First-principles data

Zn2Al [P4/nmm], (102) surface, slab: large by learned potential, on a structure that it relaxed and DFT didn't → chlorine adsorption energy predicted by a machine-learning interatomic potential on a structure optimised by the potential rather than by DFT -1.44 eV, MLIP adsorption energy of OH at the MLIP-relaxed geometry, without DFT relaxation -1.27 eV, MLIP-predicted ΔE_Cl* − ΔE_OH* on a structure relaxed with the MLIP only -0.17 eV